[AMSET (r²SCAN's bands fitted to HSE06's, with spin-orbit coupling)] stannite copper magnesium tin sulfide: p-type carrier mobility at 300 K computed with AMSET = 43.9 cm²/Vs, AMSET power factor S²σ at optimal hole doping at 300 K = 36.4 μW/(cm K²), AMSET-predicted Seebeck coefficient α at n_h = 10¹⁹ cm⁻³ and T = 300 K = 403 uV/K, hole conductivity σ_p from AMSET (10¹⁹ holes/cm³, 300 K) = 52 S/cm, maximum p-type thermoelectric figure of merit at 300 K (assumed κ_L) = 0.63, hole drift mobility along the second-best axis at T = 300 K from AMSET = 47 cm²/Vs